| formula | symmetry | case | functional | result |
|---|---|---|---|---|
| ordered In0.25Ga0.75Se | R3m, no. 160 | - | rev-vdW-DF2 | E_form -0.5 eV per atom |
| MnN2Se2 | P-3m1 | +3% biaxial strain in the (0001) plane, other dimensions held | HSE06 | calculated Eg 0.2 eV |
| C14H18Au2Cl4N2 | C2/m | - | LDA | calculated minimum direct band gap 1.594 eV |
| MgHg2S3 | P-3m1 | - | PET-OMAD-S (machine-learned potential) | cell volume per atom 19 Å³ per atom |
| Mg4Pd6SnPb | C2/m | - | PET-OMat-S (machine-learned potential) | E_form -0.6 eV per atom |
| SbAlCl6 | C2/m, no. 12 | - | r2SCAN50 | calculated Eg 7.1 eV |
| C12H12S4 | P21/c | at 0.5 GPa | LDA | calculated Eg 1.3 eV |
| Ba2TlPCl2 | P-6m2, no. 187 | - | MS2 | calculated minimum direct band gap 0.785 eV |